crystal  space group  case  method  result
ZrTiN2  R-3m  Fe substituting for Ti, 1 in 7  DFT (PBE)  substitution energy 3.6 eV
TiSi  Fm-3m  (110) surface, 8.9 Å film  DFT (PBE)  work function 4.2 eV